YZn₆Ga₂ (P4/mmm), titanium dopant on an yttrium site (TiY), 1 in 4 / PBEsol / electronic DOS in a window of about ±0.4 eV centered on the Fermi energy: 0.298 states/eV per atom
Pd₈Ga₂Ge (Immm) / r2SCAN / electronic DOS in a window of about ±0.4 eV centered on the Fermi energy: 0.398 states/eV per atom
Ru₃CuAl₈ (C2/m) / optB86b-vdW / electronic DOS in a window of about ±0.4 eV centered on the Fermi energy: 0.255 states/eV per atom
D019 WIr₃ (P6₃/mmc), platinum dopant on an iridium site (PtIr), 1 in 18 / HSE12s / electronic DOS in a window of about ±0.4 eV centered on the Fermi energy: 0.482 states/eV per atom
Y4Si3 (I-43d), neutral O interstitial, 28-atom cell / HSE06 (remark: doubtful: the average over energy may be far from the value at the Fermi level itself, and can even change the other way) / electronic DOS in a window of about ±0.4 eV centered on the Fermi energy: 0.263 states/eV per atom
Sc₅CCl₈ (C2/m), iodine dopant on a chlorine site (ICl) (site 2 of 4), 1 in 16 / PBEsol / electronic DOS in a window of about ±0.4 eV centered on the Fermi energy: 0.347 states/eV per atom
MnCu2O5 (C2/m) / r2SCAN / electronic DOS in a window of about ±0.4 eV centered on the Fermi energy: 0.508 states/eV per atom
Ta₂WVS₈ (P3m1) / HSE06+D3(BJ) (remark: doubtful: the cells may be in different spin or electronic states, so their differences needn't come from the stated change) / electronic DOS in a window of about ±0.4 eV centered on the Fermi energy: 0.290 states/eV per atom / spin polarisation in the vicinity of the Fermi level: 6.07 %
MoVSe₂Te₂ (P3m1), scandium dopant on a vanadium site (Sc_{V}), 1 in 4 / r²SCAN+rVV10 / electronic DOS in a window of about ±0.4 eV centered on the Fermi energy: 0.350 states/eV per atom / spin polarisation in the vicinity of the Fermi level: 30.39 % / net spin magnetisation per cell: 4.212 μB / highest spin moment of any atom: 1.454 μB
TiBr₂I (Ama2), neutral titanium vacancy (VTi), 32-atom cell / rVV10 / electronic DOS in a window of about ±0.4 eV centered on the Fermi energy: 0.741 states/eV per atom / spin polarisation in the vicinity of the Fermi level: 8.69 % / highest spin moment of any atom: 0.352 μB
Sc₂NiAg (P4/mmm), neutral silver-on-scandium antisite defect (AgSc), 32-atom cell / r²SCAN+rVV10 / electronic DOS in a window of about ±0.4 eV centered on the Fermi energy: 0.670 states/eV per atom
Ti₄SnN₂O (P6̄m2), neutral titanium vacancy (VTi) (6-fold site), 32-atom cell / r2SCAN / electronic DOS in a window of about ±0.4 eV centered on the Fermi energy: 0.518 states/eV per atom